Within r2SCAN, TiFe2Ir (F-43m) is found to have an absorption of a small sphere in water (400 to 700 nm) of 11 μm²/μm³ and an absorption of a small sphere in water (700 to 1350 nm) of 4.1 μm²/μm³.

Within r2SCAN+rVV10, C14H13N3O7 (P-1) is found to have a mean Bader charge (C) of 0.23 e, a mean Bader charge (H) of 0.23 e, a mean Bader charge (O) of -0.81 e and a mean Bader charge (N) of -0.16 e.

SrCdIn2Cl6 (P4mm) was studied in r2SCAN+rVV10, where its formation energy equals -1.62 eV/atom.

Within r2SCAN+rVV10, C6H16Cl4N4Pt (P21/c) is found to have a cohesive energy with spin-orbit coupling of 4.02 eV/atom.

C28H30N4O2S2 (P-1) was studied in r2SCAN + SOC, where its valence spin splitting equals 0.00 meV, its valence spin splitting coefficient α equals 0.00 eV Å, its conduction spin splitting equals 0.00 meV and its conduction spin splitting coefficient α equals 0.00 eV Å.

CsUPuO6 (Imma) was studied in HSE06, where its calculated band gap equals 2.53 eV.

Within r2SCAN, Hf5ZrN5 (C2/m) is found to have a mean Bader basin volume (Hf) of 13.6 Å³, a mean Bader basin volume (Zr) of 11.3 Å³ and a mean Bader basin volume (N) of 12.1 Å³.

Within r2SCAN, B2SO6 (Ibam) is found to have a formation energy of -1.92 eV/atom.